First-principles data

According to r2SCAN, GaLuMn6Sn5 in P-6m2, #187 has a heat of formation of -0.18 eV/atom.